Formula, Space group, Case, Method, Remark, Result
PdNiGe2, P21/m, +1% biaxial strain in the (001) plane, WC+SOC, -, electronic density of states near the Fermi level (within about 0.2 eV) 0.362 states/eV per atom
InGa7Se4S4, No. 8, "ε_[010] = -1%, uniaxial", PET-OMAD-S+D3(BJ) (machine-learned potential), -, volume per atom 22.1 Å³/atom
NaSnP, No. 186, -, GGA-PBEsol, -, E_f -0.31 eV atom⁻¹
B2 MgAg, Pm-3m, -1.5% uniaxial strain along [110], GGA-PBE, -, electronic density of states near the Fermi level (within about 0.2 eV) 0.285 states/eV per atom; mean Fermi velocity ⟨v_F⟩ 12.65 10⁵ m/s; elastic strain energy 1.195 meV per atom; stress along the uniaxial loading direction (positive for tension) -1.319 GPa
YGa3Al2N6, No. 156, -, GGA-PBEsol, -, D_calc 5.022 g/cm3; average nearest-neighbor distance 1.948 Å; lattice parameter a 3.233 Å; unit-cell edge length c 15.93 Å; average of the 4 shortest interatomic distances from the Y site 2.166 Å
NiCoAl, No. 216, -, GGA-PBE, -, electronic density of states near the Fermi level (within about 0.2 eV) 1.565 states/eV per atom; mean Fermi velocity ⟨v_F⟩ 1.670 10⁵ m/s; spin polarization around the Fermi energy -65.89 %; maximum spin magnetic moment on a single atom 0.738 μ_B
BaSrZr2O6, No. 123, 4.5 GPa, r²SCAN, doubtful, harmonic mean of the directional hole effective masses 1.253 m0
GaB3N2P2, Imm2, -0.8% biaxial strain in the (010) plane, PBE+D3(BJ), -, first-shell N bond distance (max.) 1.636 Å; strain along the (010) plane normal 1.115 %
Ba2PbTiO6, Fm-3m, -, GGA-PBEsol, -, D_calc 7.383 g/cm3; average nearest-neighbor distance 2.175 Å; lattice parameter a 8.257 Å; average of the 6 shortest interatomic distances from the Pb site 2.165 Å
PbSi2N4, No. 122, -, PET-OMat-S (machine-learned potential), -, C44 120.0 GPa; Hill-averaged Poisson ratio 0.299; v_L (polycrystal) 6.688 km/s; S-wave velocity of the polycrystalline material 3.580 km/s; elastic-constant Debye temperature T_D 519.0 K
PbSc2TiO6, No. 155, -, HSE, -, calculated band-gap energy 2.55 eV
In4AsPSb2, No. 6, "ε_[100] = +2%, uniaxial", GGA-PBE, -, first-shell In bond distance (max.) 2.881 Å; average Poisson strain -0.666 %